DFT results

Calculations on FePt2Hg(110) (space group P4/mmm, #123) (t_film = 6.1 Å) with DFT-r2SCAN yield a net magnetic moment of 0.99 μB/atom. With HSE06@PBE, we obtain for a two-dimensional crystal of In3Se2S (remark: doubtful) an ionization energy of 6.47 eV. With DFT-PBEsol, we obtain for a mercury dopant on an aluminum site (site 1 of 2) in ScInAl2S6 (space group R3, #146) (1-in-8 replacement) a substitution energy of 3.68 eV. With GFN1-xTB (tight binding), we obtain for ordered In0.375Ga0.625As (space group Amm2, #38) (remark: doubtful: the cell isn't fully relaxed) a volume of 24.5 Å³/atom. Calculations on the (11-20) surface of NaYO2 (space group R-3m) (5.1 Å film) with DFT (LDA) yield an ionization energy of 4.18 eV. With DFT-PBE, we obtain for cubic SrF2(311) (space group Fm-3m, #225) (t_film = 10.6 Å) an electron affinity of 1.56 eV. Calculations on a two-dimensional crystal of ordered Hf0.5Zr0.5Se2 (space group P21/m, #11) (1L) with HSE03 yield a calculated smallest direct gap of 0.923 eV. Calculations on PdNiGeSi(100) (space group Pmn21, #31) (t_film = 6.7 Å) with DFT-PBE yield a surface energy of 1.26 J/m2. With DFT-PBE, we obtain for HfSnO4(100) (space group Cmmm, #65) (t_film = 13.6 Å) an electron affinity of 5.95 eV. With MACE-MPA-0 (machine-learned potential), we obtain for B1 ZnO a longitudinal speed of sound in a polycrystal of 6.402 km/s, a transverse speed of sound in a polycrystal of 3.178 km/s and an elastic Debye temperature of 490.0 K. Experiment gives ZnO (P63mc) a Debye temperature of 419 K (298 K, from elastic constants, sound velocities). Experiment gives ZnO (hexagonal, point group 6mm, P63mc) a longitudinal speed of sound of 6400 m/s (single crystal, extensional mode). Experiment gives ZnO (zincite, P63mc) a transverse speed of sound of 2.803 km/s (polycrystal, 298 K, 99% dense, ultrasonic interferometry). With revPBE+D3(BJ), we obtain for orthorhombic ZnGeN2(100) (t_film = 13.6 Å) (remark: doubtful: it includes the strain energy of another functional's geometry) a surface energy of 2.16 J/m2. With DFT-r2SCAN, we obtain for an oxygen dopant on a nitrogen site (site 3 of 4) in ordered Sc0.5In0.5N (space group P2/m, #10) (1-in-12 replacement) a calculated widest gap near the Fermi level of 1.655 eV and a calculated gap between filled and empty levels of 0.000 eV. With PET-OMat-S (machine-learned potential), we obtain for the (0001) surface of Sr3AlN3 (space group P63/m) (13.3 Å film) a surface energy of 0.48 J/m2. Calculations on an arsenic dopant on a phosphorus site (site 1 of 2) in Sn4P3 (space group R-3m, #166) (1-in-12 replacement) with DFT-PBEsol yield a substitution energy of 0.02 eV. Calculations on CaMgO4 (space group P21/c, #14) with PBE0@PBE yield a calculated band gap of 6.59 eV. Calculations on a carbon dopant on a nitrogen site (next to 2 In and 4 Sc) in ordered Sc0.75In0.25N (space group I4/mmm, #139) (12.5% C doping) with DFT-PBEsol (remark: doubtful) yield a net spin moment of the cell of 0.154 μB and a largest spin moment on one atom of 0.036 μB.